Simulation summary

- TaCoSi (tantalum cobalt silicide) (F-43m), temperature: 300: r2SCAN lattice contribution to the c-axis thermal conductivity at room temperature from Boltzmann transport theory at the r2SCAN level 33.31 W m-1 K-1